crystal, space group, functional, calculated band gap [eV]
MnSeTe, P3m1, PBEsol+DMFT, 0.00